[SevenNet-l3i5+D3(BJ) (machine-learned potential)] LaCs3I6 (P42/m, no. 84), chlorine-on-iodine substitution (5-fold site), 1 in 24: substitution energy = -0.8 eV
[r²SCAN] MoCaBa2O6 (C2/m, no. 12), sulfur-on-oxygen substitution (4-fold site), 1 in 18: substitution energy = 3.1 eV
[LDA] Ga2B3P5 (Imm2, no. 44), sulfur-on-phosphorus substitution (next to 1 B), 1 in 15 (remark: doubtful: it includes the strain energy of another functional's geometry): substitution energy = 0.1 eV
[BEEF-vdW] GaCuY2 (P4/mmm, no. 123), mercury-on-gallium substitution, 1 in 8 (remark: doubtful: it includes the strain energy of another functional's geometry): substitution energy = 0.6 eV
[SevenNet-0 (machine-learned potential)] La3B2N4 (Immm, no. 71), oxygen-on-nitrogen substitution, 1 in 16: substitution energy = -2.6 eV
[SOGGA] lanthanum platinum borocarbide (I4/mmm, no. 139), germanium-on-carbon substitution, 1 in 5 (remark: doubtful: it includes the strain energy of another functional's geometry): substitution energy = 2.3 eV
[PET-OMat-S (machine-learned potential)] Al4CuMo (P4/mmm, no. 123), iron-on-copper substitution, 1 in 4: substitution energy = 0.6 eV
[r2SCAN+SOC] Zn3Zr3N (Fd-3m, no. 227), cadmium-on-zirconium substitution, 1 in 12: substitution energy = 2.2 eV